Computed values

C$_{18}$H$_{16}$N$_{6}$ (No. 14) was studied in r2SCAN+rVV10, where its mean Bader charge (C) equals 0.35 e, its mean Bader charge (H) equals 0.09 e and its mean Bader charge (N) equals -1.29 e.